Simulation summary

Compound, Space group, System, Theory, Surface energy γ [J m-2]
MgCd2Se2S, Cmc2_1, (010)-oriented surface, r²SCAN+rVV10, 0.53
AgZnInTe3, I-42d, (001) surface, r²SCAN+rVV10, 0.46